Within PBEsol on rescaled r²SCAN geometries, Ar trapped at a vacancy of Al in Al3Sc in Pm-3m (Ar next to 4 Sc and 8 Al) (remark: not checked against measurements; the small cell strains the interstitial, raising its energy) is found to have an Eb of interstitial Ar to the vacancy (no ZPE, Eb > 0 for attraction) of 3.99 eV and an Ar–vacancy binding energy (relative to interstitial Ar, positive for attraction, with r2SCAN ZPE correction) of 3.99 eV.